Computed values

* K₂Ca(SeO₃)₂ in R3̄m: r²SCAN shifted to the HSE06 gap onset of direct absorption at 1 per μm 5.86 eV, computed onset above band gap 0.05 eV, onset of direct absorption at 10 per μm 5.89 eV, direct absorption at 589 nm 0.00 per μm, efficiency of an ideal solar cell 0.5 μm thick by direct absorption 0.0 %
* CuNiAlF₆ in P3̄1c: r²SCAN+U shifted to the HSE06 gap onset of direct absorption at 1 per μm 3.05 eV, computed onset above band gap 0.01 eV, onset of direct absorption at 10 per μm 3.06 eV, direct absorption at 589 nm 0.00 per μm, efficiency of an ideal solar cell 0.5 μm thick by direct absorption 3.3 %
* TlAgThCl₆ in P3̄1c: r²SCAN shifted to the HSE06 gap + spin-orbit coupling onset of direct absorption at 1 per μm 4.87 eV, computed onset above band gap 0.23 eV, onset of direct absorption at 10 per μm 5.24 eV, direct absorption at 589 nm 0.00 per μm, efficiency of an ideal solar cell 0.5 μm thick by direct absorption 0.0 %
* C₇H₅ClN₂O in P2₁/c: r²SCAN+rVV10 shifted to the HSE06 gap onset of direct absorption at 1 per μm 4.48 eV, computed onset above band gap 0.31 eV, onset of direct absorption at 10 per μm 4.51 eV, direct absorption at 589 nm 0.00 per μm, efficiency of an ideal solar cell 0.5 μm thick by direct absorption 0.0 %